Computed values

| compound | symmetry | theory | result | observed |
|---|---|---|---|---|
| Mg2Cd3TeS4 | I-4m2 | hybrid DFT (HSE06) | calculated E_g^dir 1.91 eV | - |
| cubic LAO | Pm-3m | hybrid DFT (HSE06) | calculated E_g^dir 5.02 eV | LaAlO3 (perovskite, R-3c): band gap 5.6 eV |
| ordered inverse spinel zinc orthostannate | P4122 | hybrid DFT (HSE06) | calculated E_g^dir 3.28 eV; density 6.40 g/cc; decomposition energy (negative if stable) 8 meV atom⁻¹ | Zn2SnO4 (spinel, Fd-3m): density 6.393 g/cm³ (X-ray density) |
| WLaBO6 | P21 | hybrid DFT (HSE06) | calculated E_g^dir 5.89 eV; calculated fundamental gap including spin–orbit effects 5.52 eV; density 6.18 g/cc; decomposition energy (negative if stable) 13 meV atom⁻¹ | - |